When TaBaO3 (space group Pm-3m) is calculated with r2SCAN meta-GGA, the formation energy is -3.15 eV/atom. We ran HSE06 hybrid DFT on PtIrTaTiSi2 (space group Pmm2) and found that its formation energy is -0.98 eV/atom. We ran r2SCAN meta-GGA on Mo6CaS8 (space group P-1) and found that its formation energy is -1.03 eV/atom. When AlRe2W (space group Fm-3m) is calculated with r2SCAN meta-GGA, the formation energy is -0.18 eV/atom.